Computed values

[HSE06, as a correction to r²SCAN+rVV10] LiCuAl2Se4 [Pc], (010) surface: IP (HSE06) = 6.39 eV, E_vac − EC (HSE06) = 3.29 eV
[r²SCAN+rVV10] Bi5As11O23 [P1]: decomposition energy (negative if stable) = 34 meV per atom
[r2SCAN] Ni6BP2 [I4/mmm], (103) surface: E_ads of H2O (r2SCAN) = -0.46 eV, E_ads of NH3 (r2SCAN) = -0.88 eV, r2SCAN adsorption energy difference (H2O minus NH3) = 0.43 eV
[r2SCAN] ZrAs2 [Pnma, orthorhombic], H_i (remark: in a cell of 24 atoms): single-atom hydrogen binding energy in the host = -1.10 eV, ΔV on adding one H atom = 6.9 Å3
[r2SCAN] Hf2TiSi2 [P4/mbm]: ΔEf = -0.84 eV atom⁻¹
[r2SCAN] Au2AsP2 [C2/m, monoclinic]: ΔEf = -0.16 eV atom⁻¹
[r2SCAN] Ti4PtTe8 [P-3m1, trigonal]: shear modulus G = 28 GPa, tensile modulus = 71 GPa
[r²SCAN+U] MoSi2O7 [Cm, monoclinic]: shear modulus G = 24 GPa, tensile modulus = 53 GPa
[a fit to the RPA's screening (on r²SCAN's bands)] Bi5La3O8I4Cl4 [Pmm2, orthorhombic]: screening wave vector = 1.28 Å⁻¹
[r²SCAN+rVV10] InP6N11 [C2/m, monoclinic]: ΔEf = -0.55 eV atom⁻¹
[G0W0 from r²SCAN (with r²SCAN's spin-orbit coupling added)] AlZnSbTe [Pmn2_1, orthorhombic]: computed lowest direct G₀W₀ quasiparticle gap including SOC = 2.15 eV, computed direct QP gap minus fundamental QP gap (G_0W_0, SOC included) = 0.00 eV
[r2SCAN] AlIr2Ca2 [C2/c, monoclinic]: magnetic moment per atom = 0.00 μB/atom
[r²SCAN+rVV10] Ta2SnSeS4 [P2_1/c, monoclinic], (100) facet: electron work function = 6.01 eV
[r2SCAN] K3PO4 [Pnma]: ΔEf = -2.39 eV atom⁻¹ [experiment: formation enthalpy = -1950.2 kJ/mol, or -2.5266 eV/atom (298.15 K)]
[r2SCAN] BaPt2Sn [P63/mmc], (0001) surface: E_surf = 0.80 J m-2
[r²SCAN+rVV10] BiCa3I3 [Pm-3m, cubic]: density = 4.57 g/cm3, decomposition energy (negative if stable) = 10 meV per atom, cohesive energy per atom = 3.52 eV atom⁻¹